First-principles data

| formula | case | method | remark | result |
|---|---|---|---|---|
| gaseous TiCp2 | name: bis(cyclopentadienyl)titanium | binary-encounter-Bethe (BEB) theory on G0W0 levels//ωB97X-D3(BJ) | not checked against measurements | total electron-impact ionization cross section at 8 eV 0.372 Å²; total electron-impact ionization cross section at 10 eV 1.63 Å²; total electron-impact ionization cross section at 12 eV 3.37 Å²; total electron-impact ionization cross section at 15 eV 6.73 Å²; total electron-impact ionization cross section at 20 eV 12.8 Å²; total electron-impact ionization cross section at 30 eV 21.3 Å² |
| gaseous Ag(NH3) | name: amminesilver | binary-encounter-Bethe (BEB) theory on G0W0 levels//ωB97X-D3(BJ) | not checked against measurements | total electron-impact ionization cross section at 8 eV 0.882 Å²; total electron-impact ionization cross section at 10 eV 1.52 Å²; total electron-impact ionization cross section at 12 eV 2.29 Å²; total electron-impact ionization cross section at 15 eV 3.71 Å²; total electron-impact ionization cross section at 20 eV 5.68 Å²; total electron-impact ionization cross section at 30 eV 8.20 Å² |
| gaseous ZrFCl | name: chlorofluorozirconium | binary-encounter-Bethe (BEB) theory on G0W0 levels//ωB97X-D3(BJ) | not checked against measurements | total electron-impact ionization cross section at 8 eV 0.109 Å²; total electron-impact ionization cross section at 10 eV 0.682 Å²; total electron-impact ionization cross section at 12 eV 1.20 Å²; total electron-impact ionization cross section at 15 eV 2.61 Å²; total electron-impact ionization cross section at 20 eV 4.86 Å²; total electron-impact ionization cross section at 30 eV 7.54 Å² |
| gaseous Co(allyl)(CO)3 | name: (allyl)tricarbonylcobalt | binary-encounter-Bethe (BEB) theory on G0W0 levels//ωB97X-D3(BJ) | not checked against measurements | total electron-impact ionization cross section at 8 eV 0.0270 Å²; total electron-impact ionization cross section at 10 eV 0.442 Å²; total electron-impact ionization cross section at 12 eV 1.12 Å²; total electron-impact ionization cross section at 15 eV 2.38 Å²; total electron-impact ionization cross section at 20 eV 6.02 Å²; total electron-impact ionization cross section at 30 eV 12.3 Å² |
| gaseous HfMe(OMe) | name: methoxo(methyl)hafnium | binary-encounter-Bethe (BEB) theory on G0W0 levels//ωB97X-D3(BJ) | not checked against measurements | total electron-impact ionization cross section at 8 eV 0.831 Å²; total electron-impact ionization cross section at 10 eV 1.81 Å²; total electron-impact ionization cross section at 12 eV 2.93 Å²; total electron-impact ionization cross section at 15 eV 4.73 Å²; total electron-impact ionization cross section at 20 eV 7.72 Å²; total electron-impact ionization cross section at 30 eV 11.5 Å² |
| gaseous MoO(OEt) | name: ethoxooxomolybdenum | binary-encounter-Bethe (BEB) theory on G0W0 levels//ωB97X-D3(BJ) | not checked against measurements | total electron-impact ionization cross section at 8 eV 0.0183 Å²; total electron-impact ionization cross section at 10 eV 0.374 Å²; total electron-impact ionization cross section at 12 eV 0.957 Å²; total electron-impact ionization cross section at 15 eV 2.53 Å²; total electron-impact ionization cross section at 20 eV 5.60 Å²; total electron-impact ionization cross section at 30 eV 9.90 Å² |
| gaseous HfBr | name: hafnium monobromide | binary-encounter-Bethe (BEB) theory on Hartree-Fock orbitals with an ωB97M-V threshold | not checked against measurements; its ionization threshold is unsure | total electron-impact ionization cross section at 8 eV 0.418 Å²; total electron-impact ionization cross section at 10 eV 1.59 Å²; total electron-impact ionization cross section at 12 eV 2.66 Å²; total electron-impact ionization cross section at 15 eV 4.66 Å² |
| gaseous Hf(NH2)(NMe2) | name: amido(dimethylamido)hafnium | binary-encounter-Bethe (BEB) theory on G0W0 levels//ωB97X-D3(BJ) | not checked against measurements | total electron-impact ionization cross section at 8 eV 1.17 Å²; total electron-impact ionization cross section at 10 eV 2.48 Å²; total electron-impact ionization cross section at 12 eV 3.91 Å²; total electron-impact ionization cross section at 15 eV 6.04 Å²; total electron-impact ionization cross section at 20 eV 9.71 Å²; total electron-impact ionization cross section at 30 eV 14.4 Å² |
| gaseous Mo(NtBu)2(NH2) | name: amidobis(tert-butylimido)molybdenum | binary-encounter-Bethe (BEB) theory on G0W0 levels//ωB97X-D3(BJ) | not checked against measurements | total electron-impact ionization cross section at 8 eV 0.0826 Å²; total electron-impact ionization cross section at 10 eV 0.815 Å²; total electron-impact ionization cross section at 12 eV 2.32 Å²; total electron-impact ionization cross section at 15 eV 6.33 Å²; total electron-impact ionization cross section at 20 eV 14.7 Å²; total electron-impact ionization cross section at 30 eV 26.3 Å² |
| gaseous TaEtCl | name: chloro(ethyl)tantalum | binary-encounter-Bethe (BEB) theory on G0W0 levels//ωB97X-D3(BJ) | not checked against measurements; a ground state's spin is unsure | total electron-impact ionization cross section at 8 eV 0.321 Å²; total electron-impact ionization cross section at 10 eV 1.27 Å²; total electron-impact ionization cross section at 12 eV 2.33 Å²; total electron-impact ionization cross section at 15 eV 4.53 Å²; total electron-impact ionization cross section at 20 eV 8.17 Å²; total electron-impact ionization cross section at 30 eV 12.7 Å² |
| gaseous TaCl3(OiPr) | name: trichloro(isopropoxo)tantalum | binary-encounter-Bethe (BEB) theory on G0W0 levels//ωB97X-D3(BJ) | not checked against measurements | total electron-impact ionization cross section at 8 eV 0.117 Å²; total electron-impact ionization cross section at 10 eV 0.372 Å²; total electron-impact ionization cross section at 12 eV 0.756 Å²; total electron-impact ionization cross section at 15 eV 3.57 Å²; total electron-impact ionization cross section at 20 eV 9.44 Å²; total electron-impact ionization cross section at 30 eV 17.5 Å² |
| gaseous Ta(NtBu)(NH2)2 | name: diamido(tert-butylimido)tantalum | binary-encounter-Bethe (BEB) theory on G0W0 levels//ωB97X-D3(BJ) | not checked against measurements | total electron-impact ionization cross section at 8 eV 0.218 Å²; total electron-impact ionization cross section at 10 eV 1.02 Å²; total electron-impact ionization cross section at 12 eV 2.44 Å²; total electron-impact ionization cross section at 15 eV 5.57 Å²; total electron-impact ionization cross section at 20 eV 11.4 Å²; total electron-impact ionization cross section at 30 eV 19.3 Å² |
| gaseous SrO | name: strontium monoxide | binary-encounter-Bethe (BEB) theory on G0W0 levels//ωB97X-D3(BJ) | not checked against measurements | total electron-impact ionization cross section at 8 eV 1.67 Å²; total electron-impact ionization cross section at 10 eV 3.32 Å²; total electron-impact ionization cross section at 12 eV 4.65 Å²; total electron-impact ionization cross section at 15 eV 6.16 Å²; total electron-impact ionization cross section at 20 eV 7.79 Å²; total electron-impact ionization cross section at 30 eV 9.43 Å² |
| gaseous CoCp(C4H6) | name: (butadiene)(cyclopentadienyl)cobalt | binary-encounter-Bethe (BEB) theory on Hartree-Fock orbitals with an ωB97M-V threshold | not checked against measurements; its ionization threshold is unsure | total electron-impact ionization cross section at 8 eV 0.287 Å²; total electron-impact ionization cross section at 10 eV 1.21 Å²; total electron-impact ionization cross section at 12 eV 2.61 Å²; total electron-impact ionization cross section at 15 eV 4.78 Å²; total electron-impact ionization cross section at 20 eV 9.01 Å²; total electron-impact ionization cross section at 30 eV 15.7 Å² |
| gaseous Mg(EtCp) | name: (ethylcyclopentadienyl)magnesium | binary-encounter-Bethe (BEB) theory on G0W0 levels//ωB97X-D3(BJ) | not checked against measurements | total electron-impact ionization cross section at 8 eV 0.422 Å²; total electron-impact ionization cross section at 10 eV 1.71 Å²; total electron-impact ionization cross section at 12 eV 3.01 Å²; total electron-impact ionization cross section at 15 eV 5.59 Å²; total electron-impact ionization cross section at 20 eV 10.2 Å²; total electron-impact ionization cross section at 30 eV 16.4 Å² |
| gaseous ZrHF2 | name: difluorohydridozirconium | binary-encounter-Bethe (BEB) theory on G0W0 levels//ωB97X-D3(BJ) | not checked against measurements | total electron-impact ionization cross section at 8 eV 0.00360 Å²; total electron-impact ionization cross section at 10 eV 0.247 Å²; total electron-impact ionization cross section at 12 eV 0.602 Å²; total electron-impact ionization cross section at 15 eV 1.27 Å²; total electron-impact ionization cross section at 20 eV 2.82 Å²; total electron-impact ionization cross section at 30 eV 4.89 Å² |
| gaseous WF2(NH2) | name: amidodifluorotungsten | binary-encounter-Bethe (BEB) theory on G0W0 levels//ωB97X-D3(BJ) | not checked against measurements; a ground state's spin is unsure | total electron-impact ionization cross section at 8 eV 0.107 Å²; total electron-impact ionization cross section at 10 eV 0.773 Å²; total electron-impact ionization cross section at 12 eV 1.45 Å²; total electron-impact ionization cross section at 15 eV 2.44 Å²; total electron-impact ionization cross section at 20 eV 4.46 Å²; total electron-impact ionization cross section at 30 eV 7.44 Å² |
| gaseous Co(tBu-dad) | name: (1,4-di-tert-butyl-1,4-diazabutadiene)cobalt | binary-encounter-Bethe (BEB) theory on Hartree-Fock orbitals with an ωB97M-V threshold | not checked against measurements; its ionization threshold is unsure; Hartree-Fock's electronic state differs from DFT's, so it's rougher; a ground state's spin is unsure | total electron-impact ionization cross section at 8 eV 1.58 Å²; total electron-impact ionization cross section at 10 eV 2.65 Å²; total electron-impact ionization cross section at 12 eV 3.62 Å²; total electron-impact ionization cross section at 15 eV 5.97 Å² |
| gaseous Ir(CO)(PH3) | name: carbonyl(phosphine)iridium | binary-encounter-Bethe (BEB) theory on G0W0 levels//ωB97X-D3(BJ) | not checked against measurements | total electron-impact ionization cross section at 8 eV 0.0899 Å²; total electron-impact ionization cross section at 10 eV 1.21 Å²; total electron-impact ionization cross section at 12 eV 2.58 Å²; total electron-impact ionization cross section at 15 eV 4.59 Å²; total electron-impact ionization cross section at 20 eV 8.13 Å²; total electron-impact ionization cross section at 30 eV 12.7 Å² |
| gaseous LiMe | name: methyllithium | binary-encounter-Bethe (BEB) theory on G0W0 levels//ωB97X-D3(BJ) | not checked against measurements | total electron-impact ionization cross section at 8 eV 0.154 Å²; total electron-impact ionization cross section at 10 eV 0.767 Å²; total electron-impact ionization cross section at 12 eV 1.36 Å²; total electron-impact ionization cross section at 15 eV 2.59 Å²; total electron-impact ionization cross section at 20 eV 4.10 Å²; total electron-impact ionization cross section at 30 eV 5.82 Å² |
| gaseous SrS | name: strontium monosulfide | binary-encounter-Bethe (BEB) theory on G0W0 levels//ωB97X-D3(BJ) | not checked against measurements | total electron-impact ionization cross section at 8 eV 3.15 Å²; total electron-impact ionization cross section at 10 eV 6.38 Å²; total electron-impact ionization cross section at 12 eV 8.83 Å²; total electron-impact ionization cross section at 15 eV 11.4 Å²; total electron-impact ionization cross section at 20 eV 13.9 Å²; total electron-impact ionization cross section at 30 eV 15.7 Å² |
| gaseous Ni(NMe2)2 | name: bis(dimethylamido)nickel | binary-encounter-Bethe (BEB) theory on G0W0 levels//ωB97X-D3(BJ) | not checked against measurements; a ground state's spin is unsure | total electron-impact ionization cross section at 8 eV 0.122 Å²; total electron-impact ionization cross section at 10 eV 0.751 Å²; total electron-impact ionization cross section at 12 eV 1.67 Å²; total electron-impact ionization cross section at 15 eV 3.60 Å²; total electron-impact ionization cross section at 20 eV 8.01 Å²; total electron-impact ionization cross section at 30 eV 14.4 Å² |
| gaseous Sn(dmae)2 | name: bis(2-dimethylaminoethoxo)tin | binary-encounter-Bethe (BEB) theory on G0W0 levels//ωB97X-D3(BJ) | not checked against measurements | total electron-impact ionization cross section at 8 eV 0.151 Å²; total electron-impact ionization cross section at 10 eV 1.06 Å²; total electron-impact ionization cross section at 12 eV 2.77 Å²; total electron-impact ionization cross section at 15 eV 6.36 Å²; total electron-impact ionization cross section at 20 eV 14.2 Å²; total electron-impact ionization cross section at 30 eV 25.7 Å² |
| gaseous CoCp(C2H4) | name: (cyclopentadienyl)(ethylene)cobalt | binary-encounter-Bethe (BEB) theory on G0W0 levels//ωB97X-D3(BJ) | not checked against measurements | total electron-impact ionization cross section at 8 eV 0.0727 Å²; total electron-impact ionization cross section at 10 eV 0.813 Å²; total electron-impact ionization cross section at 12 eV 1.82 Å²; total electron-impact ionization cross section at 15 eV 3.99 Å²; total electron-impact ionization cross section at 20 eV 8.27 Å²; total electron-impact ionization cross section at 30 eV 14.8 Å² |